When ZrSnTe3 (Fddd) is calculated with r2SCAN, the mass density is 5.75 g/cm³, the E_compound − E_competing phases is 31 meV per atom and the cohesive energy of the solid is 3.87 eV/atom.